Computed values

Within DD-r2SCAN, a Li dopant on a Hf site in monoclinic hafnium oxide [P2_1/c] (net spin 1 μB at charge -2 and 0 μB at charge -3) (remark: one charge is never the lowest (negative U); such values missed their lab check) is found to have a 1D effective phonon energy ħΩ, charge -2, -2/-3 CCD of 32 meV, a relaxation energy in charge state -3, from the equilibrium geometry of charge state -2 of 1.57 eV, a Huang–Rhys factor S for relaxation in charge state -3 from the geometry of charge state -2 of 39, a 1D effective phonon energy ħΩ, charge -3, -2/-3 CCD of 36 meV and an emission FWHM at 0 K for electron capture in charge state -2 of 0.59 eV. Within r2SCAN-D4//ωB97X-D3(BJ), gaseous PH2(SiH3) (name: (silyl)phosphine) (remark: not checked against measurements; the ion is at best metastable) is found to have an EA_ad of -0.41 eV and an anion vertical electron detachment energy (VEDE) of 0.74 eV. tantalum-doped 2H-WS2 (P63/mmc) at a doping level of 5.7×10²⁰ atoms/cm³ (3.12% W-site substitution) (bulk layered crystal, periodic array of neutral dopants, at the undoped r2SCAN+rVV10 lattice, no spin-orbit coupling) was studied in HSE06 on r2SCAN+rVV10 geometries (remark: not checked against measurements), where its hole Fermi energy measured down from the top of the valence band equals 0.358 eV and its energy difference between the conduction band edge and the Fermi level (Ec − EF) equals 1.845 eV. Within r2SCAN molecular dynamics, the recoil ejection of O from the surface of clean (100) surface of MgO (kick along the outward normal to the O atom, which has 5 O-Mg bonds to the surface and is outermost, 1.41 nm² cell at 0 K) (remark: not checked against measurements; from the kinematics of one elastic head-on hit from behind, so not a sputtering threshold) is found to have a kinematic minimum of the He ion energy for producing the threshold recoil of 17.3 eV, a kinematic minimum of the Ne ion energy for producing the threshold recoil of 11.2 eV, a kinematic minimum of the Ar ion energy for producing the threshold recoil of 13.5 eV, a kinematic minimum of the Kr ion energy for producing the threshold recoil of 20.5 eV, a kinematic minimum of the Xe ion energy for producing the threshold recoil of 28.6 eV and an electron energy at which the maximum energy transfer T_max equals the threshold recoil energy of 75.1 keV. A C atom (bonded to 3 H and Si) of gaseous trichloro(methyl)silane (SiMeCl3) (isolated molecule) was studied in PBEsol ΔSCF on r2SCAN+rVV10 geometries, where its C 1s ionization potential (IP, relative to vacuum, aligned to one experimental line) equals 290.93 eV and its C 1s CLS relative to C coordinated to 4 H in an isolated CH4 molecule equals 0.09 eV. The etch step (*O)3SiCl + HF(g) → (*O)2SiClF + *OH (HF breaking the Si-O back bond) on amorphous SiO2 slab terminated with OH at an areal density of 4.1 nm⁻² (at the Si that starts bonded to O at 1.61, O at 1.63, O at 1.64 and Cl at 2.01 Å, whose 1.64 Å bond breaks, 1.45 nm² cell) was studied in rev-vdW-DF2//r2SCAN+rVV10 (remark: r2SCAN+rVV10 missed its lab check on barriers; one patch of a glass that a learned potential made; one site of one small amorphous model; the surface is metastable, as it has a lower form), where its activation energy from the adsorbed state equals 1.29 eV, its transition state energy ETS referenced to the free reactants equals 0.65 eV and its reverse barrier equals 1.82 eV. Within LAK on r2SCAN geometries, an O atom (bonded to 2 In and 1 Ga; 3.66 Å from the defect) at interstitial H (charge -1; as H on metal; nearest metals In at 1.9 Å, In at 2.0 Å, Ga at 3.2 Å, Ga at 3.3 Å and In at 3.3 Å) in amorphous In-Ga-Zn oxide (In:Ga:Zn = 2:1:1) (remark: such values missed their lab check; a learned potential made the glass; usually not the lowest form at this charge) is found to have a ¹⁷O NMR quadrupolar coupling parameter C_Q of 4.22 MHz. The reaction Al(SCH3)* + 2 F* → AlF2(SCH3)(g) at the added Al atom (originally bonded to 5 F) on (01-12) face of α-AlF3 after addition of one AlF3 formula unit (1.92 nm² cell) was studied in r2SCAN+rVV10 (remark: not checked against measurements), where its desorption energy of the volatile etch product equals 3.60 eV. A Ga dopant on an Al site in magnesium aluminate spinel was studied in DD-RSH-CAM (remark: this charge state isn't settled), where its minimum Ga–O interatomic distance in charge state +2 equals 1.86 Å, its off-center distance of the Ga dopant, charge state +2 equals 0.24 Å, its minimum Ga–O interatomic distance in charge state +1 equals 1.85 Å, its off-center distance of the Ga dopant, charge state +1 equals 0.22 Å, its minimum Ga–O interatomic distance in charge state 0 equals 1.96 Å and its off-center distance of the Ga dopant, charge state 0 equals 0.00 Å. Within r2SCAN, an In atom (neighbours O at 2.10, 2.11, 2.14, 2.17, 2.21 and 2.34 Å; nearest metal Zn at 3.12 Å; 2.91 Å from the defect) at interstitial H (charge 0; as H on metal; nearest metals Zn at 1.8 Å, Zn at 1.9 Å, Zn at 2.4 Å, In at 2.6 Å and In at 2.9 Å) in amorphous In-Zn oxide (In:Zn = 2:1) (remark: a learned potential made the glass; the structure isn't a minimum in HSE06; this form is never the stable one in HSE06) is found to have a s-projected atomic spin population (PAW sphere) of -0.001 electrons, a p-projected spin density integrated over the atomic PAW sphere of -0.002 electrons and a d-projected spin population within the atomic PAW sphere of 0.000 electrons. Within r2SCAN+rVV10//rev-vdW-DF2, Ru(cyclo[CCHCHCHCHCH])(tmm) adsorbed on Ru(0001) (tmm: trimethylenemethane) (remark: the same calculation in rev-vdW-DF2 missed its lab check) is found to have a formation energy (reference species: Ru(s), CH4(g), H2(g)) of 8.70 eV. Within RPBE on rescaled r2SCAN geometries, an added hydrogen atom in amorphous Pd80Si20 (in one cell, at the most stable site, with nearby atoms Pd 1.78, Pd 1.81, Pd 1.85, Pd 1.87 Å away, without zero-point energy) (remark: the same calculation in r2SCAN missed its lab check on diffusion barriers; a learned potential made the glass) is found to have a solution energy per atom at the most stable site relative to H2 gas of -0.01 eV. Within HISS, an AsGaIn≡As• centre near the interface of Al2O3 on As-terminated In0.5Ga0.5As(001) (1.3 Å into the In0.5Ga0.5As from interface 1, the upper As-terminated (001) face of In0.5Ga0.5As against Al2O3, total charge 0, reaction: As-H + HF → As-F + H2) (remark: one path at one site in one model; an end point may not be fully relaxed; more than one step, with one saddle converged; not checked against measurements) is found to have a reverse barrier of 1.28 eV. NiAl (CsCl prototype), Σ3 (112)[1-10] symmetric tilt GB, C interstitial (one solute atom per 0.80 nm²) was studied in PBEsol (remark: not checked against measurements), where its most negative segregation energy from an interstitial site in bulk NiAl (negative if segregation is favoured) equals -1.16 eV. Within PBE0-D3(BJ) on r2SCAN+rVV10 geometries, one H2 molecule in Ga2O3 (amorphous) (at one cell's bottleneck, in a ring of 5 Ga and 5 O atoms, centred 1.68 Å from the nearest atom of the undisturbed glass, closest contact H to O 1.93 Å) (remark: not checked against measurements; a learned potential made the glass; bonds of the glass change; for the intact gas, which may also react with the glass) is found to have an activation energy of permeability (peak of the lowest-barrier path across the glass, gas-phase reference) of 1.97 eV and an Ea for diffusion (highest transition state on the easiest route through the glass vs. the most stable site) of 1.94 eV. Within ωB97M-V/C-PCM//B3LYP-D4, the wet-etch reaction in which aqueous F⁻ breaks the Si-Si bond of silicon modeled as a SiH(SiH3)(OH)-SiH3 cluster (3 further explicit waters, etchant at 1 mol/L, associative path) (remark: this method missed its lab check; in ωB97M-V/SMD it lies below a neighboring minimum, so is no barrier from that side) is found to have a Gibbs free energy of TS3 (H transfer) relative to the separated reactants at 25 °C of 39.6 kJ mol⁻¹.